{"formula": "cubic Cr₄GeS₈", "sg": "No. 216", "xc": "r2SCAN", "modulus of rigidity [GPa]": 40, "E [GPa]": 99}
{"formula": "orthorhombic Nb₃GaSi", "sg": "No. 65", "case": "(221) surface plane", "xc": "r2SCAN", "electron work function [eV]": 4.48}
{"formula": "rhombohedral Ag₂HgI₂", "sg": "No. 166", "xc": "HSE06", "calculated Eg (direct) [eV]": 2.22}
{"formula": "tetragonal Sr₈Bi₅As", "sg": "No. 82", "xc": "PBEsol", "V/N [A^3/atom]": 34.9}
{"formula": "cubic Mg₃CdTe₄", "sg": "No. 215", "xc": "the study of doping limits (r²SCAN+rVV10, against HSE06's band edges)", "n-type pinning energy below the CBM [eV]": 0.16}
{"formula": "orthorhombic AgCuS", "sg": "No. 62", "expt.": "AgCuS (stromeyerite, Cmcm): density = 6.26 g/cm³", "xc": "r2SCAN", "mass density [g/cc]": 6.33, "energy relative to competing phases [meV/atom]": 17, "E_coh per atom [eV per atom]": 3.42}
{"formula": "orthorhombic TiV₂O₄", "sg": "No. 65", "xc": "r²SCAN+rVV10", "modulus of rigidity [GPa]": 85, "E [GPa]": 212}
{"formula": "monoclinic FeV₂Se₄", "sg": "No. 12", "xc": "r2SCAN", "E_f [eV per atom]": -0.81}